DFT (PBEsol) gives monoclinic SnCdSSe (P2/m) (biaxially strained by -0.8% in the (001) plane) (remark: doubtful) a k at 589 nm of 1.803.
DFT (r2SCAN) predicts that FeCu2 (P21/m) (+4.5% shear strain between [100] and [010]) (remark: not the ground state) has a magnetic moment of 0.00 μ_B/atom.